DFT results

Within PET-OMat-S (machine-learned potential), LiCrTe2 (No. 164) (remark: without LO-TO splitting) is found to have a maximum zone-center phonon frequency (no LO-TO splitting) of 247 cm-1.